When Al1 La1 O5 Tc1 [C2/c, no. 15] is calculated with r²SCAN, the total magnetic moment per atom is 0.00 μB per atom.
When Cu2 Mg3 O5 [C2/m, no. 12] is calculated with r2SCAN+U, the E_f is -2.12 eV/atom.
When BaTiO [P-1] is calculated with r²SCAN, the average volume per atom is 26.3 Å³ per atom.
We ran r²SCAN on Co2MnO5(OH) [Cm] and found that its volumetric mass density is 5.41 g cm⁻³, its energy relative to competing phases is 10 meV per atom and its cohesive energy (E_coh) is 4.63 eV/atom.
We ran r2SCAN+U on Ba1 Co4 O7 Ru1 [Cc, no. 9] (remark: the magnetic order is undecided) and found that its total magnetic moment per atom is 0.31 μB per atom.
When Ga1 Hf2 O4 [Pc, no. 7] is calculated with r²SCAN, the total magnetic moment per atom is 0.00 μB per atom.
We ran r²SCAN on Mo2 O5 Si1 [C2, no. 5] and found that its average volume per atom is 11.6 Å³ per atom.
When La1 N2 Ti1 [P4/nmm, no. 129] is calculated with PBEsol, the volumetric mass density is 6.38 g cm⁻³ and the total density of states (TDOS) at E_F is 0.34 per eV per atom.
When Po1 Te3 Tl2 [P-3m1, no. 164] is calculated with r2SCAN+rVV10, the total magnetic moment per atom is 0.00 μB per atom.
When wurtzite-derived BeSiN2 is calculated with derived from r2SCAN and from AFQMC on cohesion (with the RPA's size correction), the cohesive energy per unit volume (AFQMC) is 0.71 eV/Å³.
When Cr2 O4 Si1 [Fddd, no. 70] is calculated with r2SCAN+U+rVV10, the calculated bandgap is 2.67 eV.
When full-Heusler Fe2TiGe is calculated with r²SCAN, the volumetric mass density is 8.18 g cm⁻³ and the cohesive energy (E_coh) is 4.76 eV/atom.